Formula & Case & Functional & Remark & ¹⁷O quadrupole coupling C_Q (eQV_zz/h) [MHz] \\
\hline
a-InGaZnO$_{4}$ at a low density of 4.75 g/cm³ & O atom (bonded to 1 In and 2 Ga at 1.84 to 2.11 Å), defect-free quenched configuration #2 & r²SCAN with semicore states & such values missed their lab check; a learned potential made the glass & 4.86 \\